First-principles data

ZrNb2MoS8 (zirconium niobium molybdenum sulfide) (P3m1), Ta substitutional on Nb (site 1 of 2), 1 in 6; PBEsol+DMFT; largest screened d-shell local moment in the paramagnetic phase 0.302 μ_B; instantaneous d-shell moment (maximum over sites) 1.770 μ_B
Rh3Al4 (C2/m); PBEsol+DMFT; largest screened d-shell local moment in the paramagnetic phase 0.043 μ_B; instantaneous d-shell moment (maximum over sites) 1.120 μ_B; quasiparticle mass enhancement 1.050
VMo2 intermetallic (C2/m), (001) face, 8.7 Å film; PBEsol+DMFT; largest screened d-shell local moment in the paramagnetic phase 0.213 μ_B; instantaneous d-shell moment (maximum over sites) 1.903 μ_B; quasiparticle mass enhancement 1.183
ZrCoCu4 (F-43m), neutral Co vacancy, 24-atom cell; PBEsol+DMFT; largest screened d-shell local moment in the paramagnetic phase 0.789 μ_B; instantaneous d-shell moment (maximum over sites) 1.573 μ_B
full-Heusler GaNi2Zr; PBEsol+DMFT; largest screened d-shell local moment in the paramagnetic phase 0.105 μ_B; instantaneous d-shell moment (maximum over sites) 1.015 μ_B; quasiparticle mass enhancement 1.280
cubic perovskite NbBaO3 (Pm-3m), Ge substitutional on Nb, 25% Ge; PBEsol+DMFT; largest screened d-shell local moment in the paramagnetic phase 0.343 μ_B; instantaneous d-shell moment (maximum over sites) 1.500 μ_B
1T-tantalum disulfide, Cr substitutional on Ta, 11.1% Cr; PBEsol+DMFT; largest screened d-shell local moment in the paramagnetic phase 2.579 μ_B; instantaneous d-shell moment (maximum over sites) 2.947 μ_B
BaRuIrAs2 (barium ruthenium iridium arsenide) (I-4m2); PBEsol+DMFT; largest screened d-shell local moment in the paramagnetic phase 0.035 μ_B; instantaneous d-shell moment (maximum over sites) 1.459 μ_B; quasiparticle mass enhancement 1.044
GdPd2In intermetallic (Fm-3m), Ca substitutional on Gd, 1 in 8; PBEsol+DMFT; largest screened d-shell local moment in the paramagnetic phase 0.015 μ_B; instantaneous d-shell moment (maximum over sites) 0.733 μ_B
CaCo5Zn7 intermetallic (C2); PBEsol+DMFT; largest screened d-shell local moment in the paramagnetic phase 0.803 μ_B; instantaneous d-shell moment (maximum over sites) 1.528 μ_B
V2In intermetallic (I4/mmm); PBEsol+DMFT; largest screened d-shell local moment in the paramagnetic phase 0.302 μ_B; instantaneous d-shell moment (maximum over sites) 1.942 μ_B; quasiparticle mass enhancement 1.393
rhombohedral trinickel diselenide(0001) surface (R32), 9.5 Å film; PBEsol+DMFT; largest screened d-shell local moment in the paramagnetic phase 0.252 μ_B; instantaneous d-shell moment (maximum over sites) 1.051 μ_B; quasiparticle mass enhancement 1.800